Nb<sub>3</sub>FrO<sub>8</sub> in Cmcm, no. 63
functional: r2SCAN
volume per atom: 16.7 Å³ per atom

AuCu<sub>2</sub>Pt in P4/mmm, no. 123
functional: r2SCAN
per-atom electron population of the occupied Pt(5d) states: 9.2
barycentre of the filled part of the Pt 5d band referenced to the Fermi energy: -3.03 eV
per-atom electron population of the occupied Cu(3d) states: 9.8
barycentre of the filled part of the Cu 3d band referenced to the Fermi energy: -2.40 eV
per-atom electron population of the occupied Au(5d) states: 9.7
barycentre of the filled part of the Au 5d band referenced to the Fermi energy: -4.78 eV

GaSnO<sub>4</sub>B in Pnma, no. 62
functional: r2SCAN
r2SCAN band gap before spin-orbit correction: 3.43 eV

triclinic MnC6O6N2H6S2F6 in P-1, #2
functional: r2SCAN+U+rVV10
N<sub>V</sub> (300 K): 5.5e+20 per cm³
splitting between the top valence band and the next same-spin band: 0.06 eV
depth of the opposite-spin valence-band top below the VBM: 1.26 eV

C<sub>22</sub>H<sub>18</sub>Cu<sub>4</sub>I<sub>4</sub>N<sub>4</sub>S<sub>2</sub> in P-1, no. 2
functional: r2SCAN+rVV10
C44: 11.0 GPa
C55: 6.1 GPa
C66: 10.2 GPa
C14: 0.2 GPa
C15: 0.9 GPa
C16: 9.1 GPa

Ba4Sr4Ca5 in I4/m
functional: r2SCAN
modulus of rigidity (G): 5.2 GPa
Young's modulus: 13.6 GPa
Poisson's ratio (μ): 0.31
mass density: 2.59 g/cm3
bulk modulus B: 12.0 GPa
Ranganathan–Ostoja-Starzewski anisotropy index: 4.7

SrVMnP2 in I-4m2
functional: r2SCAN
modulus of rigidity (G): 36.5 GPa
Young's modulus: 91.8 GPa
Poisson's ratio (μ): 0.26
mass density: 4.40 g/cm3
bulk modulus B: 63.0 GPa
Ranganathan–Ostoja-Starzewski anisotropy index: 0.46

VCaAs<sub>2</sub>O<sub>7</sub> in P2<sub>1</sub>/c, no. 14
functional: HSE06
size of the largest magnetic moment inside any vanadium atomic sphere: 0.71 μB